First-principles data

Am1 Ba2 Gd1 O6 [Fm-3m] by DFT (r2SCAN) → number of 5p electrons per barium atom in filled states 5.9, centre of gravity of the occupied Ba 5p states with respect to the top of the valence band -12.03 eV, number of 5d electrons per gadolinium atom in filled states 1.3, centre of gravity of the occupied Gd 5d states with respect to the top of the valence band -3.03 eV, number of 4f electrons per gadolinium atom in filled states 7.1, centre of gravity of the occupied Gd 4f states with respect to the top of the valence band -2.36 eV